First-principles data

Formula	Space group	System	Functional	Remark	Result
silicon	-	lattice vacancy neighboring H in an interstitial position, charge +1, C3v symmetry	HSE06 at r2SCAN's lattice	-	length of the H–Si bond at the defect center in a supercell of 64 lattice sites with single-k-point sampling 1.489 angstrom
polar orthorhombic (Pca21) HfO2 with Gd on 3.12% of the cation sites and F on 1.56% of the anion sites	-	stress-free, one quasi-random Hf31GdO63F cell	PBEsol	not checked against measurements	a-axis lattice parameter 5.239 angstrom; lattice constant b 5.031 angstrom; unit-cell edge c 5.057 angstrom
ZrCl2(OH)2(g) dissociating to ZrCl2(OH)(g) and OH(g)	-	-	CCSD(T)//ωB97X-D3(BJ)	not checked against measurements	0 K bond dissociation energy 5.44 eV
amorphous-phase InGaZnO4	-	In atom (with a share of the trapped electrons; neighbours O at 2.12, 2.14, 2.27 and 2.44 Å; nearest metal In at 2.81 Å; 1.73 Å from the defect) at an O vacancy (charge 0; the missing O was bonded to 2 In and 1 Zn; nearest metals In at 1.7 Å, In at 2.0 Å, Zn at 2.6 Å, Ga at 3.4 Å and Ga at 3.7 Å)	LAK on r2SCAN geometries	such values missed their lab check, which had only other elements; a learned potential made the glass	¹¹⁵In C_Q -365 MHz; electric field gradient asymmetry parameter 0.29
monoclinic zirconium dioxide	P21/c	N incorporated on the O sublattice neighboring H in an interstitial position, charge +1, spin 1/2, on the O site with 3 Zr at a mean 2.09 Å, about C1 symmetry, nucleus: Zr with 6 O at 2.05 to 2.23 Å and 1 N at 2.37 Å, 2.37 Å from the atom with the most spin	r2SCAN on HSE06 geometries	this charge is never the stable one; the isotropic part is numerically unsure by about 3 MHz; the isotropic part lacks core polarization; in a test radical the isotropic part was over 25% off the all-electron value	⁹¹Zr isotropic hyperfine coupling constant -4.27 MHz
C	Fd-3m	interstitial Mn, charge +1, no free-carrier scattering, 1e20 defects/cm³	PBEsol (partly with r2SCAN force constants) + T-matrix and Boltzmann transport	the same calculation in r2SCAN missed its lab check on dopants that give free carriers; from a small supercell, whose images affect the defect strongly; rough, as a distortion around the defect is nearly unstable	mode-averaged phonon-defect scattering rate at ν = 4 THz 59 ns⁻¹; mode-averaged phonon-defect scattering rate at ν = 6 THz 610 ns⁻¹; mode-averaged phonon-defect scattering rate at ν = 8 THz 220 ns⁻¹; mode-averaged phonon-defect scattering rate at ν = 12 THz 210 ns⁻¹; mode-averaged phonon-defect scattering rate at ν = 16 THz 210 ns⁻¹; mode-averaged phonon-defect scattering rate at ν = 24 THz 200 ns⁻¹
gas-phase dissociation Al(OEt)2 → Al(OEt) + OEt	-	-	PBE0-D3(BJ)//ωB97X-D3(BJ)	not checked against measurements; a structure keeps a stray imaginary mode	0 K bond dissociation energy 2.61 eV
the gas-phase dissociation MoF2(NH2) → MoF2 + NH2	-	-	r2SCAN-D4//ωB97X-D3(BJ)	not checked against measurements	0 K bond dissociation energy 3.66 eV
gallium zinc oxide (amorphous, 1 Ga per 2 Zn)	-	O atom (neighbours Ga at 1.85 Å (which has 4 O), Zn at 1.97 Å (3 O), Zn at 2.06 Å (3 O), Zn at 2.09 Å (5 O); 2.75 Å from the defect) at an O vacancy (charge 0; the missing O was bonded to 1 Ga and 2 Zn; nearest metals Ga at 1.5 Å, Zn at 1.6 Å, Zn at 2.0 Å, Ga at 3.1 Å and Zn at 3.6 Å)	r2SCAN ΔSCF	not checked against measurements; a learned potential made the glass	O 1s BE shift vs. mean O BE of the defect-free film -0.37 eV
polar orthorhombic (Pca21) ZrO2 with Gd on 6.25% of the cation sites and Nb on 6.25% of the cation sites	-	stress-free, one quasi-random Zr28Gd2Nb2O64 cell	r2SCAN+rVV10	-	mean Bader charge on Gd atoms 2.21 e; mean Bader charge on Zr atoms 2.69 e; mean Bader charge on Nb atoms 2.88 e; mean Bader charge on O atoms -1.34 e
α-cristobalite SiO2(101) slab with 4.9 single Si–OH groups per square nanometer of surface	-	reaction O-SiI3* + H → O-SiI2* + HI (ligand's removal by a hydrogen atom; following O-H* + SiI4 → O-SiI3* + HI; the grafted Si is bonded to one O of the surface), 1.63 nm² cell	r2SCAN+rVV10	-	slab HOMO energy vs. vacuum before reaction -6.91 eV; vacuum-referenced LUMO level of the slab prior to the reaction -2.83 eV; slab HOMO energy vs. vacuum after reaction (any gas-phase product removed) -5.96 eV; position of the reacted slab's lowest empty electronic state relative to E_vac after release of any product gas -4.03 eV
Cl-doped Σ13 (510)[001] symmetric tilt grain boundary of bcc Mo	-	substituting for Mo, 3.95 solute atoms per nm²	r2SCAN + Landauer transport	this method missed its lab check on pure metals' clean boundaries; may not be converged	RA_doped − RA_clean 0.671 fΩ m²; areal resistance 1.26 fΩ m²; R̄ 60.9 %; specific Landauer conductance (per unit area) 0.4832 ×10¹⁵ S/m²
amorphous multicomponent oxide with In, Ga and Zn cations in a mole ratio of 3:1:1	-	O atom (bonded to 3 In and 1 Ga; 3.69 Å from the defect) at an O vacancy (charge +2; the missing O was bonded to 3 In; nearest metals In at 2.6 Å, In at 2.6 Å, In at 2.7 Å, In at 3.1 Å and In at 3.5 Å)	r2SCAN	such values missed their lab check; a learned potential made the glass	¹⁷O quadrupole coupling constant (C_Q) 3.03 MHz; electric field gradient asymmetry parameter 0.88
(Ca, Zr)-codoped w-AlN with Ca on 16.7% and Zr on 16.7% of cation sites	-	(0001) film at +2% biaxial strain, one quasi-random Al32Ca8Zr8N48 cell	r2SCAN+rVV10	-	average Z*_Born(N) for directions perpendicular to c -2.75 e; average Born effective charge of N along the c axis -2.91 e
amorphous multicomponent oxide with In, Ga and Zn cations in a mole ratio of 2:1:1	-	O atom (neighbours Ga at 1.81 Å (which has 3 O), In at 2.11 Å (5 O), In at 2.16 Å (7 O); 2.25 Å from the defect) at an O vacancy holding one H (charge 0; as H on metal; the missing O was bonded to 3 In and 1 Ga; nearest metals In at 1.8 Å, In at 2.4 Å, Ga at 2.5 Å, In at 3.5 Å and In at 3.6 Å)	r2SCAN	a learned potential made the glass; this form is never the stable one in HSE06	s contribution to the local spin moment in the PAW sphere 0.005 electrons; α minus β p-electron population in the atom's PAW sphere 0.084 electrons
clean Cu(111)	-	reaction HfCl4 → HfCl3* + Cl* at a full inhibitor layer of acetic acid (bound by AcOH → C2H3O2* + ½ H2; 6.7 per nm²), 1.48 nm² cell	optB88-vdW//r2SCAN+rVV10	not checked against measurements; the inhibitors move aside, over an unknown barrier	energy of the adsorbed products relative to the separated reactants -1.87 eV
reaction CHFI2(g) → CHFI(g) + I(g)	-	-	r2SCAN-D4//ωB97X-D3(BJ)	not checked against measurements	0 K bond dissociation energy 1.94 eV
clean Ru(0001)	-	reaction MoCl5 → MoCl4* + Cl* at a full inhibitor layer of acetic acid (bound by AcOH → C2H3O2* + ½ H2; 7.6 per nm²), 1.57 nm² cell	rev-vdW-DF2//r2SCAN+rVV10	not checked against measurements; the inhibitors move aside, over an unknown barrier	TS energy relative to separated reactants 1.00 eV; change in transition-state energy on inhibition, inhibited minus uninhibited, most favourable site on each surface 6.08 eV
gaseous Ru(CO)⁻	-	anion of: carbonylruthenium	ωB97M-V//ωB97X-D3(BJ)	-	ground state multiplicity M 2
tetragonal (P42/nmc) ZrO2 with Y on 12.5% of the cation sites, Ce on 6.25% of the cation sites and compensating vacancies on 3.12% of the O sites	-	stress-free, one quasi-random Zr26Y4Ce2O62 cell	LDA	the same calculation in r2SCAN+rVV10 missed its lab check	average clamped static dielectric constant 31.9; lowest eigenvalue of the clamped static dielectric tensor 27.2; middle principal static relative permittivity at fixed strain 32.5; largest principal static relative permittivity ε^S 35.9
reaction NbI5* + SiH3* → NbI4* + SiH3I* on the Si-terminated NbSi2(10-12) surface	-	-	harmonic transition-state theory on RPBE//rev-vdW-DF2	only an estimate, as no saddle converged	log10 k_fwd (s⁻¹ per site, unit coverages) at 200 °C 0.5; log10 k_fwd (s⁻¹ per site, unit coverages) at 300 °C 2.6; log10 k_fwd (s⁻¹ per site, unit coverages) at 400 °C 4.1
dissociation step *SiClCH3 → *CH3 + *SiCl on the (100) facet of CoSi terminated by both Co and Si	-	-	optB88-vdW//rev-vdW-DF2	the same calculation in rev-vdW-DF2 missed its lab check	barrier height from the adsorbed reactant to the transition state 1.06 eV
oxygen vacancy with incorporated fluorine near the interface of amorphous SiO2 on amorphous InGaZnO4, model 2	-	6.6 Å into the amorphous InGaZnO4 from interface 1	r2SCAN	one site in one model; shallow levels aren't counted	charge state stable throughout the band gap of amorphous InGaZnO4 1 e
clean W(110)	-	ordered monolayer of the alkyne C8H6 (R-C≡CH → RCC* + ½ H2, R = phenyl), 3.54 molecules per nm², 1 per cell	BEEF-vdW on rev-vdW-DF2 geometries	not checked against measurements	reaction energy per molecule relative to the uncoated surface and gas-phase molecules (negative = favorable) -3.60 eV; work function of the bare surface 5.05 eV